1. Ir2BiO7 in C2/c, monoclinic: r2SCAN+rVV10 (remark: the magnetic order is undecided) magnetic moment 0.00 Bohr magnetons per atom
2. AlScNiS4 in P2/m, monoclinic: r2SCAN+rVV10 magnetic moment 0.00 Bohr magnetons per atom
3. ordered LuFe2Ge0.5Si0.5C in Pmma, orthorhombic: r²SCAN magnetic moment 0.00 Bohr magnetons per atom
4. Cu3W in Pbcm, orthorhombic: r²SCAN magnetic moment 0.00 Bohr magnetons per atom